Simulation summary

Compound, Symmetry, Case, Method, Remark, Result
Hf-site Si near the a-HfO2/a-InGaZnO4 interface, -, "within a-HfO2, 2.5 Å beyond interface 2, first shell of 6 O", HSE06, one site in one model; this method missed its lab check, isotropic O-17 hyperfine coupling of the atom with the most spin (charge state +1) -86.8 MHz
baddeleyite-type hafnium dioxide, -, "Sr(Hf) defect, total spin moment of 1 μB in the -1 charge state and 0 μB in the -2 charge state", DD-r²SCAN + one-dimensional multiphonon theory with HSE06 coupling, "one charge is never the lowest (negative U); the host also self-traps holes; from an extrapolated curve; near or past the s-wave limit, so it only shows fast capture; such values missed their lab check badly, and real capture can be far faster", direct multiphonon capture cross-section at 300 K (hole capture at charge -2) 5.6e-14 cm²
quartz (silicon(IV) oxide), P3221, "(As(Si)–Al(Si)) defect complex, charge -1, spin 1/2, about C1 symmetry, nucleus: Al with 4 O at 1.72 to 1.75 Å, part of the defect, 3.15 Å from the atom with the most spin", PBEsol on HSE06 geometries, this charge is never the stable one, quadrupole coupling eQVzz/h of ²⁷Al 3.45 MHz; net spin on the atom (in its Voronoi cell) 0.001 electrons
Si3N4/Si(001) interface with a nearby nitrogen vacancy, -, "within a-Si3N4, 3.7 Å beyond interface 1, first shell of 3 Si", HSE06, one site in one model; this method missed its lab check, effective correlation energy U (charge 0) 0.14 eV
aluminium nitride, P63mc, "ordered alloy with Ca substituting for 1 of 8 Al atoms, wurtzite structure, neutral Al7CaN8 cell of symmetry Cm", RPBE, -, mean lattice constant a (of the host's cell) 3.227 Å; mean lattice constant b (of the host's cell) 3.212 Å; mean lattice constant c (of the host's cell) 5.174 Å; mean cell angle β (of the host's cell) 90.62 degrees; mean cell angle γ (of the host's cell) 119.84 degrees
ZnO, P63mc, "P on O's site at the I1 stacking fault on (0001), charge -1", HSE06 on r²SCAN geometries, not checked against measurements, "segregation energy (on the site nearest the fault plane, negative if bound, from the side of the polar fault on which the guest's energy is lower) -0.064 eV"
"N adsorbed on clean Al(111), coverage 3.6 nm⁻²", -, "removal of one surface atom as Al(g), surface unit cell of 0.83 nm²", RPBE//r²SCAN+rVV10, "not checked against measurements; a rebuilt layer, which a real surface needn't reach; an upper bound", "removal energy (at the easiest site found, with any ligands taken from the surface) 4.09 eV"
Cl substituting for Sc at the Σ5 (310)[001] symmetric tilt grain boundary in L12 Al3Sc, -, GB solute coverage = 0.95 atoms nm⁻², r²SCAN + Landauer transport, this method missed its lab check on pure metals' clean boundaries; may not be converged, specific resistance added to the clean boundary's 0.24 fΩ m²; specific resistance 2.03 fΩ m²; mean electron reflection probability 54.0 %; Landauer conductance per area 0.2662 ×10¹⁵ S/m²
Bi7Cu4S12, C2/m, "r2SCAN structure, axes b < c < a", LAK + Boltzmann transport with a constant relaxation time, the same calculation in r2SCAN missed its lab check on Hall coefficients for a constant mean free path; a component's sign depends on the scattering that is assumed; so anisotropic that a polycrystal's value can lie far from the mean, ordinary weak-field Hall coefficient at 295 K (negative if electron-like) (averaged over directions) -74.8 ×10⁻¹⁰ m³/C
reaction Mo((CH3)3CN)2Cl2(g) + 1/2 CH3OH(g) → Mo(s) + 2 CH3C(CH3)NH(g) + C2H4(g) + 1/2 CO(g) + 2 HCl(g), -, -, rev-vdW-DF2, "this method missed its lab check, putting depositions too far uphill", electronic reaction energy 4.06 eV; reaction free energy with each gas at 1 bar (200 °C) 0.70 eV; reaction free energy with each gas at 1 bar (300 °C) 0.08 eV; reaction free energy with each gas at 1 bar (400 °C) -0.53 eV
"scandium-doped Hf0.5Zr0.5O2 in the polar Pca2_1 phase, Sc on 6.25% of cation sites with compensating V_O on 1.56% of O sites", -, "Hf15Zr15Sc2O63 SQS supercell, one configuration, matched to the polar phase's (001) plane at +2% biaxial strain, own lowest-energy orientation", r²SCAN+rVV10, not checked against measurements, shortest edge of the pseudocubic cell 4.981 Å; middle edge of the pseudocubic cell 5.141 Å; longest edge of the pseudocubic cell 5.346 Å
rhodium thermal ALD on the Rh(111) surface by alternating RhF6 and (CH3)2NNH2 pulses, -, "doses: 10 Pa for 2 s then 100 Pa for 10 s, with 5 s purges", a mean-field microkinetic model on rev-vdW-DF2 (worse than guessing on published processes), "this model missed its lab check; saturation is unsure, as dense layers rebuild the surface; no growth of Rh, with solid RhF3 favoured; that may be false, as this functional puts deposition too far uphill", net Rh growth per cycle (200 °C) 0.00 atoms/nm²; net Rh growth per cycle (300 °C) 0.00 atoms/nm²; net Rh growth per cycle (400 °C) 0.00 atoms/nm²
gaseous SiCl3(CHCH2CH3), -, -, ωB97M-V//ωB97X-D3(BJ), -, ground-state spin multiplicity 2
trisilicon tetranitride, -, "N PKA, β-Si3N4 structure, on a threefold axis, bonded to 3 Si, 182-atom cell at 0 K, kicked along [-0.81 1 -0.19 -0.42], 18° from pointing at a bonded neighbour, on a line that passes 0.6 Å from the Si atom 1.6 Å ahead, one trajectory after a recoil of 32.6 eV", HSE06 on r²SCAN geometries, not checked against measurements, energy stored in the relaxed damage 9.49 eV
gaseous Sn(NH2)(NMe2)3, -, -, PBE0-D3(BJ), -, shortest Sn-N distance (centre to ligand) 2.019 Å; longest Sn-N distance (centre to ligand) 2.030 Å; intrinsic atomic orbital charge on the central Sn 1.50 e; Bader charge on the central Sn 2.17 e
aqueous half-reaction [PtCl2(OH)2(H2O)2] + 2 H⁺ + 2 e⁻ ⇌ [PtCl2(H2O)2] + 2 H2O, -, -, DLPNO-CCSD(T)/CBS//B3LYP-D4 plus ωB97M-V/SMD solvation with no outer waters, the same calculation in ωB97M-V/SMD missed its lab check; the method's mean absolute error on like measurements is 0.29 V, standard reduction potential vs SHE 1.21 V
gas-phase dissociative electron attachment e⁻ + Ge(NMe2)3 → Ge(NMe2)2 + NMe2⁻, -, -, ωB97M-V//ωB97X-D3(BJ), not checked against measurements, thermochemical threshold energy at 0 K 0.53 eV
reaction 5 Al(CH3CH(CH2)CH3)3(g) + TaF5(g) → Ta(s) + 5 Al(CH3CH(CH2)CH3)2F(g) + 5/2 CH3CH(CH3)CH3(g) + 5/2 CH3C(CH2)CH3(g), -, -, r²SCAN+rVV10//rev-vdW-DF2, "this method missed its lab check, putting depositions too far uphill", electronic reaction energy -1.47 eV; reaction free energy with each gas at 1 bar (200 °C) -4.85 eV; reaction free energy with each gas at 1 bar (300 °C) -5.54 eV; reaction free energy with each gas at 1 bar (400 °C) -6.20 eV
amorphous-phase HfSiO4, -, "reaction Si-O + H2O → Si-OH + H-O of one molecule with one Si-O bond, at a typical Si–O–Si linkage of 133°, breaking bond 1.62 Å, target Si bonded to 4 O, leaving O to 2 Si", r²SCAN+rVV10, a learned potential made the glass; other bonds change too, zero-point correction to the reaction energy (from the free gas and the empty glass) 0.10 eV
carborundum, P63mc, "4H, uniaxial tensile stress along [10-11]", r²SCAN, -, true tensile stress (at 1% tensile strain) 4.67 GPa; true tensile stress (at 2.5% tensile strain) 11.4 GPa; true tensile stress (at 5% tensile strain) 21.7 GPa; true tensile stress (at 7.5% tensile strain) 30.7 GPa; true tensile stress (at 10% tensile strain) 38.5 GPa; true tensile stress (at 12.5% tensile strain) 44.9 GPa
clean TiN(100) surface, -, "O atom (bonded to C, and to Ti of the surface) of intact adsorbed acetone, adsorbate coverage of 0.86 per nm²", PBEsol ΔSCF on r²SCAN+rVV10 geometries, "its lab check passed, but had no case like this", "core-level O 1s binding energy (from the Fermi level, calibrated to one measured line) 530.56 eV"
gaseous Co(CO)(NO)(OH2), -, name: aqua(carbonyl)(nitrosyl)cobalt, ωB97X-D3(BJ), -, zero-point energy 1.077 eV; lowest harmonic wavenumber 56 cm-1; highest harmonic wavenumber 3942 cm-1
gas-phase reaction TiF4(thf) → TiF4 + THF, -, thf: tetrahydrofuran, CCSD(T)//PBE0-D3(BJ), not checked against measurements, bond dissociation enthalpy at 298 K 78.9 kJ/mol
YAG (yttrium aluminium garnet), Ia-3d, Zn(Y) defect, r²SCAN with HSE06 band edges, a further charge may be stable; this method missed its lab check, highest stable charge 0.00 e; lowest stable charge -1 e
"InGaZnO4 (amorphous, low density, 4.75 g/cm³)", -, "Ga atom (bonded to 4 O at 1.83 to 1.86 Å), no defects, quench #7", r²SCAN, such values missed their lab check; a learned potential made the glass, quadrupole coupling C_Q of ⁷¹Ga 9.3 MHz; field-gradient asymmetry η 0.18
"amorphous mixed oxide of indium, gallium and zinc in the atomic proportions 4:2:3", -, "In atom (bonded to 6 O; 3.13 Å from the defect) at an O vacancy holding two H (charge +2; as one H on metal and a hydroxyl; the missing O was bonded to 3 In; nearest metals In at 2.1 Å, In at 2.5 Å, Zn at 2.8 Å, In at 2.9 Å and Zn at 3.4 Å)", r²SCAN, "not checked against measurements; a learned potential made the glass; without the cell's charged background, about 0.2 eV higher per unit of positive charge; with the core hole its sign may differ", initial-state In 1s binding-energy shift (relative to its element's mean in the defect-free film) -0.46 eV; initial-state In 1s binding-energy shift (relative to the same atom without the defect) -0.13 eV
the reaction HCOOH* → CHOH* + O* on Co(0001), -, -, rev-vdW-DF2, "the barrier may be far too high, as the path may not begin at the reactant's lowest pose", O-C distance in the transition state (breaking bond) 1.92 Å; magnitude of the transition state's imaginary frequency (rigid slab) 232 cm-1; net Bader charge on the adsorbate in the transition state -0.73 e; zero-point correction to the forward barrier -0.04 eV
an isolated pair of neutral He and Be atoms, -, "lowest electronic state found, head-on collision, by centre-of-mass energy", scalar-relativistic Hartree-Fock, not checked against measurements, distance of closest approach (at 1 eV) 1.779 Å; distance of closest approach (at 3 eV) 1.138 Å; distance of closest approach (at 10 eV) 0.784 Å; distance of closest approach (at 30 eV) 0.565 Å; distance of closest approach (at 100 eV) 0.3479 Å; distance of closest approach (at 300 eV) 0.1832 Å
elemental silicon, -, "(V(Si)–V(Si)) defect complex, charge +1, spin 1/2, about C2h symmetry, nucleus: Si with 3 Si at 2.33 to 2.34 Å, with the most spin, mean of 2 alike", HSE06, the ground state is unsure; not the lowest state that a search found; the isotropic part lacks core polarization, principal ²⁹Si hyperfine value (smallest in size) -150 MHz; principal ²⁹Si hyperfine value (middle in size) -150 MHz; principal ²⁹Si hyperfine value (largest in size) -258 MHz
"TaCl adsorbate on Al3Ta(110), Al-terminated", -, -, optB88-vdW//rev-vdW-DF2, the same calculation in rev-vdW-DF2 missed its lab check, "formation energy (against Ta(s), HCl(g) and H2(g)) -0.32 eV"
Ge(100) 2×1 with both atoms of every dimer bearing one Cl, -, "etch step (*Ge)2GeCl2 → the surface without it + GeCl2(g) (GeCl2 leaving; once the site has reacted with 1 HCl), surface unit cell of 1.28 nm²", transition-state theory on rev-vdW-DF2//r²SCAN+rVV10, r2SCAN+rVV10 missed its lab check on barriers; a lower path may exist; includes the strain of a crowded layer; the products lie above the transition state, log10 of the rate constant of crossing the barrier in s⁻¹ (25 °C) 2.0; log10 of the rate constant of crossing the barrier in s⁻¹ (250 °C) 7.4; log10 of the rate constant of crossing the barrier in s⁻¹ (600 °C) 10.3
a layer of atomic O on the Al-terminated Al3Ti(110) surface, -, 5.7 O atoms/nm², rev-vdW-DF2, "this method missed its lab check on pure metals; metastable, as a structure with another adatom moved lies lower", "mean adsorption energy per O atom (O taken from gaseous H2O minus H2, negative if exothermic) -1.85 eV"